First-principles data

With r2SCAN+SOC, we obtain for tetragonal Mg-Ti-Ru compound Mg3Ti2Ru [P4/mmm] a formation energy per atom of -0.15 eV/atom. Calculations on monoclinic As2 Ba1 Sb1 [C2/m] with SCAN (remark: doubtful: it includes the strain energy of another functional's geometry) yield a formation energy per atom of -0.68 eV/atom. With r2SCAN, we obtain for monoclinic CdHgZnTe3 (cadmium mercury zinc telluride) [Cm] a formation energy per atom of -0.44 eV/atom. Calculations on rhombohedral Ca2CdWO6 (calcium cadmium tungsten oxide) [R3] with LDA (remark: doubtful: it includes the strain energy of another functional's geometry) yield a formation energy per atom of -2.74 eV/atom. With LDA, we obtain for hexagonal Sc2NbB6 (scandium niobium boride) [P6/mmm] a formation energy per atom of -0.99 eV/atom. With PBEsol, we obtain for rhombohedral Sc3Bi2AgSe8 (scandium bismuth silver selenide) [R3m] a formation energy per atom of -1.02 eV/atom. With HSE06, we obtain for monoclinic Al2 Ga3 N4 Sb1 [Cm] (remark: doubtful: it includes the strain energy of another functional's geometry) a formation energy per atom of -0.48 eV/atom. With r2SCAN+SOC, we obtain for Cu2In4SbPTe4 [C222] a formation energy per atom of -0.33 eV/atom. Calculations on trigonal C4 Nb1 Si1 Ta2 [P3m1] with LDA (remark: doubtful: it includes the strain energy of another functional's geometry) yield a formation energy per atom of 0.08 eV/atom. Calculations on monoclinic Pt3 S5 Te1 [Cm] with LAK (remark: doubtful: it includes the strain energy of another functional's geometry) yield a formation energy per atom of -0.43 eV/atom. With HSE06+D3(BJ), we obtain for rhombohedral HfZrTiS6 (hafnium zirconium titanium sulfide) [R3] a formation energy per atom of -1.76 eV/atom. With SevenNet-l3i5 (machine-learned potential), we obtain for orthorhombic Ge2 Lu1 Ru4 Si2 Y1 [Amm2] a formation energy per atom of -0.78 eV/atom. Calculations on Cd2PbSSeTe [I4mm] with r2SCAN yield a formation energy per atom of -0.56 eV/atom. Calculations on LuAlTa2O8 [Cmmm] with r2SCAN yield a formation energy per atom of -3.28 eV/atom. With WC, we obtain for trigonal Ba-Sr-Cu-Zn compound BaSrCu2Zn2 [P-3m1] a formation energy per atom of -0.06 eV/atom. With r2SCAN, we obtain for Sc3N [P63/mcm] a formation energy per atom of -0.98 eV/atom. With r2SCAN, we obtain for CuAlSTe [Cc] a formation energy per atom of -0.66 eV/atom. With RPA@r2SCAN, we obtain for orthorhombic H1 Li1 O3 Sc2 [Immm] (remark: doubtful: it includes the strain energy of another functional's geometry) a formation energy per atom of -2.64 eV/atom. With PBEsol, we obtain for Li4ZnAs2 [R-3m] a formation energy per atom of -0.53 eV/atom. With HSE06, we obtain for rhombohedral Ba-Pd-In-Ga compound BaPdInGa [R3m] a formation energy per atom of -0.64 eV/atom. With r2SCAN, we obtain for hexagonal Sc-Ga-Al compound ScGaAl [P-6m2] a formation energy per atom of -0.59 eV/atom. Calculations on La2Ni3P4 [P-4m2] with OFR2 (remark: doubtful: it includes the strain energy of another functional's geometry) yield a formation energy per atom of -1.09 eV/atom. Calculations on tetragonal Cs2CaMgAs2 (cesium calcium magnesium arsenide) [P-4m2] with PET-MAD-S 1.6 (machine-learned potential) yield a formation energy per atom of -0.94 eV/atom. Calculations on hexagonal Y3ZnAl3Si2 (yttrium zinc aluminum silicide) [P-62m] with LDA yield a formation energy per atom of -0.67 eV/atom.